DFT results

Calculations on orthorhombic SnPb2Te4 in No. 40 with MACE-MPA-0 (machine-learned potential) yield a lowest optical phonon at the zone centre (negative if imaginary) of 14.92 cm⁻¹.
With PBEsol, we obtain for SiGe in Imm2 (-2.25% biaxial strain in the (100) plane, other dimensions held) a lowest optical phonon at the zone centre (negative if imaginary) of 90.05 cm⁻¹.
Calculations on trigonal ordered In0.25Sc0.25Al0.5N in No. 156 with r2SCAN yield a lowest optical phonon at the zone centre (negative if imaginary) of 87.58 cm⁻¹ and a mean electronic relative permittivity of 5.337.
Calculations on orthorhombic InBAsSb in No. 25 with PBE+D4 yield a lowest optical phonon at the zone centre (negative if imaginary) of 36.32 cm⁻¹.